{"formula": "bixbyite In2O3", "case": "technetium replacing indium, charge state +2, S = 1, In site with 6 O neighbors at 2.19 Å on average, approximate C2 symmetry", "xc": "PBEsol on HSE06 geometries", "summed spin population Σρ(In) [electrons]": 0.12, "summed spin population Σρ(O) [electrons]": 0.54, "summed spin population Σρ(Tc) [electrons]": 1.34}